DFT results

- Al$_{11}$Co$_7$Ge (space group #1), two solute atoms near each other: r2SCAN meta-GGA lattice constant a 7.371 Å, unit cell dimension b 8.239 Å, lattice parameter c 8.709 Å, shortest Ge···Ge pair distance d$_{min}$ 2.824 Å
- YAP (AlYO$_3$), As at the Al position (As$_{Al}$), 1-in-8 replacement: HSE06 hybrid DFT lattice constant a 5.416 Å, unit cell dimension b 7.433 Å, lattice parameter c 5.203 Å, average distance from the impurity site to the 6 nearest atoms 2.077 Å, per-atom volume change ΔV/V$_0$ 3.401 %
- chalcopyrite CdSnP2 (space group I-42d), Ta substituting for Sn, 1 in 8: r2SCAN meta-GGA lattice constant a 5.919 Å, lattice parameter c 11.58 Å, average distance from the impurity site to the 4 nearest atoms 2.410 Å, per-atom volume change ΔV/V$_0$ -0.584 %
- Ni$_4$MgSb (space group #216), In at the Mg position (In$_{Mg}$), 1-in-4 replacement: r2SCAN meta-GGA lattice constant a 6.837 Å, average distance from the impurity site to the 16 nearest atoms 2.898 Å, per-atom volume change ΔV/V$_0$ 1.351 %
- ordered ZnS$_{0.625}$Te$_{0.375}$ (space group #156): HSE06 hybrid DFT lattice constant a 8.062 Å, lattice parameter c 26.39 Å
- VHf$_2$NaF$_{11}$ (space group #12): r2SCAN meta-GGA lattice constant a 9.147 Å, unit cell dimension b 6.744 Å, lattice parameter c 7.749 Å
- rhombohedral Al$_4$C$_3$, Re at the Al position (Re$_{Al}$) (4-fold site), 1-in-28 replacement: r2SCAN meta-GGA lattice constant a 3.347 Å, lattice parameter c 24.85 Å, average distance from the impurity site to the 4 nearest atoms 2.151 Å, per-atom volume change ΔV/V$_0$ 0.224 %
- D022 Al$_3$Nb, As at the Nb position (As$_{Nb}$), 1-in-9 replacement: r2SCAN meta-GGA lattice constant a 3.852 Å, lattice parameter c 8.642 Å, average distance from the impurity site to the 12 nearest atoms 2.937 Å, per-atom volume change ΔV/V$_0$ 1.696 %
- Cu2Cr3TaS8 (space group R-3m), Ni substituting for Cr, 1 in 6: r2SCAN meta-GGA (remark: not the ground state) lattice constant a 7.067 Å, lattice parameter c 16.95 Å, average distance from the impurity site to the 6 nearest atoms 2.395 Å, per-atom volume change ΔV/V$_0$ -0.647 %
- TiSi$_3$O$_8$ (space group #5): DFT (PBEsol) lattice constant a 7.425 Å, unit cell dimension b 7.435 Å, lattice parameter c 7.374 Å
- Pd$_6$BaGe$_4$ (space group #187), Sn at the Ge position (Sn$_{Ge}$) (9-fold site), 1-in-12 replacement: r2SCAN meta-GGA lattice constant a 7.300 Å, lattice parameter c 4.190 Å, average distance from the impurity site to the 9 nearest atoms 2.715 Å, per-atom volume change ΔV/V$_0$ 1.530 %
- AuBa$_4$PSeS (space group #6): HSE06 hybrid DFT lattice constant a 8.077 Å, unit cell dimension b 4.661 Å, lattice parameter c 15.48 Å, crystallographic density D$_x$ 5.155 g cm⁻³, mean nearest-neighbour distance 3.228 Å, conventional unit cell angle β 100.9 °